Simulation summary

HSE06 on a learned potential's paths gives Y diffusing interstitially in Y3PO3 (C2/m) (ion charge: 3, path: the easiest) a migration energy barrier of 0.87 eV.
HSE06 hybrid DFT predicts that B diffusing interstitially in zincblende aluminium arsenide (F-43m) (1+ charge state) has an Em (3D) of 0.40 eV.
HSE06 hybrid DFT gives O diffusion via vacancies in rutile tin(IV) oxide (2+ charge state) (remark: not checked against measurements) a migration energy for a single jump over the shortest distance (2.61 Å) of 0.90 eV.
r2SCAN meta-GGA predicts that Sn diffusing interstitially in wurtzite aluminium nitride (4+ charge state) (remark: r2SCAN's barrier changed by -0.40 eV from the smaller supercell to the larger, so it may not be converged in the cell's size; In r2SCAN a form with the displaced host atom further from the guest, or the host further rearranged, lies up to 0.5 eV below the lowest compact form; this method missed its lab check) has a migration energy barrier Em within the (0 0 1) plane of 2.61 eV.
r2SCAN meta-GGA gives Ar diffusing interstitially in α-quartz germanium(IV) oxide (neutral charge state) (remark: this method missed its lab check) an Em along [0 0 1] of 0.23 eV.
r²SCAN+rVV10 on a learned potential's paths gives Se migration by the interstitial mechanism in rock-salt BaSe (Fm-3m) (path: the easiest) a migration energy barrier of 0.01 eV.
HSE06 hybrid DFT gives N migration by the interstitial mechanism in Al2O3 (C2/m) (θ-phase, charge -3) an Em along [0 1 0] of 1.53 eV.
r2SCAN meta-GGA predicts that Mn diffusing interstitially in ordered zincblende Si0.5Ge0.5 (F-43m) (1+ charge state, unpaired electrons: 4) has an Em (3D) of 0.51 eV.
CCSD(T) embedded in RPA+ gives Zn diffusing interstitially in monoclinic zirconium(IV) oxide (2+ charge state) (remark: this method missed its lab check) a migration energy barrier Em within the (1 0 0) plane of 2.27 eV.
HSE06 hybrid DFT gives Ga migration by the interstitial mechanism in ZnS (zinc-blende, charge +3) (remark: this method missed its lab check) an Em (3D) of 2.14 eV.
HSE06 hybrid DFT gives Be diffusing interstitially in wurtzite zinc monoxide (2+ charge state) (remark: this method missed its lab check) a migration energy barrier Em within the (0 0 1) plane of 0.77 eV.
r2SCAN meta-GGA predicts that vacancy-mediated Pd diffusion on the Mo sublattice in bcc molybdenum (Im-3m) has an Em (3D) of 1.47 eV, a highest transition-state energy among solute hops of 0.83 eV, a diffusional activation energy of 4.02 eV, a vacancy formation energy E_f of 3.07 eV and a dopant–vacancy binding energy (positive for a bound pair) of 0.51 eV.